hybrid DFT (HSE06) gives Cu8AgAu in P2/m a density of states within about 0.2 eV of the Fermi level of 0.222 states/eV per atom, a shear modulus (Hill average) of 36.46 GPa, a Young's modulus (Hill average) of 99.48 GPa, a Poisson's ratio (Hill average) of 0.364, a longitudinal speed of sound in a polycrystal of 4.115 km/s and a transverse speed of sound in a polycrystal of 1.902 km/s.

DFT (r2SCAN) predicts that Hf<sub>3</sub>Ti<sub>2</sub>In<sub>3</sub> in Immm, orthorhombic (+2.4% [001]/[100] shear strain) has a density of states within about 0.2 eV of the Fermi level of 0.738 states/eV per atom, an energy relative to the unstrained cell of 2.743 meV/atom and a shear stress of 1.800 GPa.

Experimentally, Al3Pd2U (P6/mmm) has an ordered moment of 0.85 μB (hexagonal, for U). hybrid DFT (HSE06) gives hexagonal Al₃Pd₂U in No. 191 (remark: not the ground state) a density of states within about 0.2 eV of the Fermi level of 0.338 states/eV per atom, a spin polarisation near the Fermi level of -12.44 % and a largest spin moment on one atom of 2.536 μB.

vdW-DF-C09 predicts that RuAg2Cu3 in P3m1 (+2.4% biaxial strain in the (0001) plane) has a density of states within about 0.2 eV of the Fermi level of 0.654 states/eV per atom and a spin polarisation near the Fermi level of 2.06 %.

DFT (r2SCAN) gives MgNi<sub>4</sub>Zn<sub>3</sub> in P4/mmm, tetragonal a density of states within about 0.2 eV of the Fermi level of 0.268 states/eV per atom, a shear modulus (Hill average) of 66.95 GPa, a Young's modulus (Hill average) of 174.4 GPa, an elastic constant C11 of 230.4 GPa, an elastic constant C12 of 81.41 GPa and an elastic constant C13 of 132.6 GPa.

MS-B86bl predicts that Mn<sub>5</sub>Ga in Cmmm, orthorhombic (remark: doubtful) has a density of states within about 0.2 eV of the Fermi level of 0.902 states/eV per atom, a spin polarisation near the Fermi level of 13.42 % and a largest spin moment on one atom of 2.903 μB.

DFT (PBEsol) predicts that Cd<sub>2</sub>LuPt in Cmcm, orthorhombic has a density of states within about 0.2 eV of the Fermi level of 0.431 states/eV per atom.

DFT-LDA predicts that BaIr2BAs in I4mm (+5.4% shear strain between [110] and [001]) has a density of states within about 0.2 eV of the Fermi level of 0.278 states/eV per atom, an energy relative to the unstrained cell of 8.531 meV/atom and a shear stress of 2.726 GPa.

DFT-LDA gives Ba<sub>2</sub>Pt<sub>2</sub>Au<sub>2</sub>BiAsP<sub>2</sub> in P4mm, tetragonal (remark: doubtful) a density of states within about 0.2 eV of the Fermi level of 0.306 states/eV per atom.

hybrid DFT (HSE06) gives Y<sub>4</sub>BiSb<sub>3</sub> in Cmmm, orthorhombic (at a pressure of 4 GPa) a density of states within about 0.2 eV of the Fermi level of 0.094 states/eV per atom.

DFT-LDA predicts that Fe<sub>6</sub>InSi in R-3m, rhombohedral (remark: doubtful: the result may owe much to the strain of another method's geometry) has a density of states within about 0.2 eV of the Fermi level of 0.948 states/eV per atom and a spin polarisation near the Fermi level of -36.59 %.

DFT (PBEsol) predicts that Y<sub>3</sub>Ni<sub>2</sub>MnAl<sub>3</sub> in P-62m, hexagonal has a density of states within about 0.2 eV of the Fermi level of 0.739 states/eV per atom, a spin polarisation near the Fermi level of 12.87 % and a largest spin moment on one atom of 2.562 μB.

hybrid DFT (HSE06) predicts that PbNbS<sub>3</sub> in Pm-3m, cubic has a density of states within about 0.2 eV of the Fermi level of 0.319 states/eV per atom.

rev-vdW-DF2 predicts that MoS<sub>2</sub> in P6<sub>3</sub>mc, hexagonal has a density of states within about 0.2 eV of the Fermi level of 0.411 states/eV per atom.

DFT (r2SCAN) gives TiSi<sub>3</sub>NbC<sub>5</sub> in P3m1, trigonal (under uniaxial strain of +0.5% in the [0001] direction) a density of states within about 0.2 eV of the Fermi level of 0.291 states/eV per atom, an energy relative to the unstrained cell of 0.269 meV/atom and a uniaxial stress, positive in tension of 1.743 GPa.

GFN1-xTB (tight binding) gives TiMo<sub>2</sub>Se<sub>6</sub> in P3m1, trigonal (remark: doubtful: it relaxed to a cell whose proportions differ from the given one's by over 8%) a density of states within about 0.2 eV of the Fermi level of 0.523 states/eV per atom.